Calculated properties

When the transition state of the gas-phase silylation Co(EtCp)2 + SiH4 → Co(EtCp)(SiH3) + EtCpH (quartet path; EtCpH: 1-ethylcyclopentadiene) is calculated with ωB97X-D3(BJ), the breaking cobalt–carbon bond distance is 2.30 angstrom, the MBO(Co–C) for the breaking bond is 0.92, the breaking hydrogen–silicon bond distance is 1.91 angstrom, the MBO(H–Si) for the breaking bond is 0.33, the r_Co–Si (forming bond) is 2.48 angstrom and the Mayer bond order of the forming Co-Si bond is 0.62.